Within r²SCAN, Cu2Al2Se3S (C2) is found to have a hole effective mass mh* harmonically averaged over directions of 0.546 m_e, a highest phonon frequency at q = 0 for the cell used in the calculation of 411.4 1/cm and an enthalpy of mixing ΔH_mix from the I-42d end members CuAlSe2 and CuAlS2 of 4.334 meV per atom.

Within PBEsol, Cs2Rb2OIBr (#107) (remark: doubtful) is found to have a hole effective mass mh* harmonically averaged over directions of 1.337 m_e.

Rb2KTlBr4 (#10) was studied in r²SCAN (remark: doubtful: two programs disagree under PBEsol), where its hole effective mass mh* harmonically averaged over directions equals 1.514 m_e.

Within PBEsol, ordered Cs0.5Rb0.5LuO2 (#187) is found to have a hole effective mass mh* harmonically averaged over directions of 1.427 m_e, a Voigt–Reuss–Hill shear modulus of 51.03 GPa, a Young's modulus (Voigt–Reuss–Hill average) of 129.3 GPa, a second-order elastic constant C11 of 203.4 GPa and a second-order elastic constant C12 of 57.16 GPa.

Within r²SCAN, Pb2HgSnSe4 (#166) (remark: doubtful: the gap is so narrow that the bands may be inverted) is found to have a hole effective mass mh* harmonically averaged over directions of 0.471 m_e.

Within HLE17, ordered Mg0.25Zn0.25Hg0.5O (#2) is found to have a hole effective mass mh* harmonically averaged over directions of 1.500 m_e.

Within rVV10, LaPtI (#164) is found to have a hole effective mass mh* harmonically averaged over directions of 0.537 m_e, a Voigt–Reuss–Hill shear modulus of 11.38 GPa, a Young's modulus (Voigt–Reuss–Hill average) of 30.61 GPa, a second-order elastic constant C11 of 56.47 GPa and a second-order elastic constant C12 of 29.42 GPa.

Within PBEsol, Li2MgTiSe4 (#82) is found to have a hole effective mass mh* harmonically averaged over directions of 1.168 m_e, a Voigt–Reuss–Hill shear modulus of 9.70 GPa, a Young's modulus (Voigt–Reuss–Hill average) of 26.48 GPa, a second-order elastic constant C11 of 43.11 GPa and a second-order elastic constant C12 of 25.71 GPa.

Within PBEsol, SrAu2O2 (#141) is found to have a hole effective mass mh* harmonically averaged over directions of 0.268 m_e.

GaAl4Sb5 (I-4m2) was studied in SCAN, where its hole effective mass mh* harmonically averaged over directions equals 0.156 m_e.

Within optB88-vdW, AuSiAs (#160) is found to have a hole effective mass mh* harmonically averaged over directions of 0.265 m_e, a Voigt–Reuss–Hill shear modulus of 31.15 GPa, a Young's modulus (Voigt–Reuss–Hill average) of 80.30 GPa, a second-order elastic constant C11 of 98.75 GPa and a second-order elastic constant C12 of 20.78 GPa.

Within r2SCAN+rVV10, KFeF6 (R-3m) is found to have a hole effective mass mh* harmonically averaged over directions of 3.446 m_e and a maximum spin magnetic moment on a single atom of 2.400 μ_B.

Within PBEsol+D3(BJ), ordered Cd2PbSe1.5S0.5Te (#5) is found to have a hole effective mass mh* harmonically averaged over directions of 0.735 m_e.

Within PBEsol, ordered Mg0.5Hg0.5Te0.75Se0.25 (#8) is found to have a hole effective mass mh* harmonically averaged over directions of 0.202 m_e, a Voigt–Reuss–Hill shear modulus of 13.19 GPa, a Young's modulus (Voigt–Reuss–Hill average) of 35.70 GPa, a highest phonon frequency at q = 0 for the cell used in the calculation of 284.5 1/cm, an enthalpy of mixing ΔH_mix from the Cm end members MgHgSe2 and MgHgTe2 of -11.15 meV per atom and a Poisson's ratio (Hill) of 0.353.

ScInO3 (#33) was studied in BLYP, where its hole effective mass mh* harmonically averaged over directions equals 2.208 m_e.

Within vdW-DF3-opt2, Cs2MgC2O6 (R-3m) is found to have a hole effective mass mh* harmonically averaged over directions of 1.937 m_e.

Al4CSO3 (#36) was studied in LDA (remark: doubtful), where its hole effective mass mh* harmonically averaged over directions equals 2.617 m_e.

Within PBEsol+D3(BJ), HgBe3S3Se (R3m) is found to have a hole effective mass mh* harmonically averaged over directions of 0.647 m_e.

BeCdSi2As4 (#82) was studied in mBJ, where its hole effective mass mh* harmonically averaged over directions equals 0.274 m_e.

Within r²SCAN, KTaN2 (#122) is found to have a hole effective mass mh* harmonically averaged over directions of 0.969 m_e.

Ca2MgTeO6 (C2/m) was studied in LDA (remark: doubtful), where its hole effective mass mh* harmonically averaged over directions equals 1.779 m_e.

Within WC, NaPSe2 (#166) (remark: doubtful) is found to have a hole effective mass mh* harmonically averaged over directions of 0.665 m_e.

Al2Sn4O11 (#2) was studied in SCAN+rVV10 (remark: doubtful), where its hole effective mass mh* harmonically averaged over directions equals 4.426 m_e.

Within PBEsol, CdY2SiO6 (#148) (remark: doubtful) is found to have a hole effective mass mh* harmonically averaged over directions of 2.091 m_e.